First-principles data

Crystal & Case & Functional & Remark & Result \\
\hline
W(110) (clean surface) & reaction Mo(cht)(CO)3 → C10H7MoO3* + H* (by C-H scission; Mo(cht)(CO)3 = tricarbonyl(cycloheptatriene)molybdenum) at a full inhibitor layer of aniline (bound by aniline → C6H6N* + ½ H2; 2.0 per nm²), less one molecule per cell,, in-plane cell area 1.48 nm², pressure of the gas 10 Pa & transition-state theory on rev-vdW-DF2//r²SCAN+rVV10 & not checked against measurements; with estimated vibrations & log10 of the net rate per site in s⁻¹, ignoring competing reactions (150 °C) 4.2; log10 of the net rate per site in s⁻¹, ignoring competing reactions (250 °C) 4.1; log10 of the net rate per site in s⁻¹, ignoring competing reactions (350 °C) 4.1 \\
alpha-cristobalite SiO$_{2}$(101) with 4.9 surface hydroxyls per nm² present as single silanols & reaction O-H* + MoOCl4 → O-MoCl4(OH)*, in-plane cell area 1.63 nm², pressure of the gas 10 Pa & transition-state theory on HSE06-D3(BJ)//r²SCAN+rVV10 & r2SCAN+rVV10 missed its lab check on sticking probabilities; a higher saddle may lie on the way; the product can fall back, so it assumes a further step that takes 1 s; with estimated vibrations & log10 of the net rate per site in s⁻¹, ignoring competing reactions (150 °C) -8.8; log10 of the net rate per site in s⁻¹, ignoring competing reactions (250 °C) -9.7; log10 of the net rate per site in s⁻¹, ignoring competing reactions (350 °C) -10.4; log10 of the net rate per site in s⁻¹, ignoring competing reactions (450 °C) -10.8 \\
amorphous Si$_{3}$N$_{4}$, surface groups: 4.3 NH$_{2}$/nm² + 4.3 NH/nm² & reaction [C2H3O2]* + HfCp(NMe2)3 → NMe2* + [C2H3O2]Hf(C5H5)(NMe2)2 (HfCp(NMe2)3 = (cyclopentadienyl)tris(dimethylamido)hafnium) at a full inhibitor layer of acetic acid (bound by AcOH + NH2* → C2H3O2* + NH3; 4.3 per nm²), less one molecule per cell,, in-plane cell area 1.16 nm², pressure of the gas 10 Pa & transition-state theory on r²SCAN+rVV10 & not checked against measurements; from a constrained structure, not a true saddle; its edge-sharing tetrahedra may be unusually reactive; one patch of a glass that a learned potential made; the separated products may be too high; the slab has a lower form; with estimated vibrations & log10 of the net rate per site in s⁻¹, ignoring competing reactions (150 °C) -14.9; log10 of the net rate per site in s⁻¹, ignoring competing reactions (250 °C) -13.0; log10 of the net rate per site in s⁻¹, ignoring competing reactions (350 °C) -11.7 \\
a-Al$_{2}$O$_{3}$ with an OH site density of 7.2 sites/nm² & reaction MoCl5 → MoCl4* + Cl* at a full inhibitor layer of butanoic acid (bound by nPrCOOH + OH* → C4H7O2* + H2O; 4.5 per nm²), in-plane cell area 1.11 nm², pressure of the gas 10 Pa & transition-state theory on HSE06-D3(BJ)//r²SCAN+rVV10 & not checked against measurements; from a constrained structure, not a true saddle; one patch of a glass that a learned potential made; the final products' energy is unknown; the slab has a lower form; with estimated vibrations & log10 of the net rate per site in s⁻¹, ignoring competing reactions (250 °C) -28.8; log10 of the net rate per site in s⁻¹, ignoring competing reactions (400 °C) -22.9; log10 of the net rate per site in s⁻¹, ignoring competing reactions (550 °C) -19.2 \\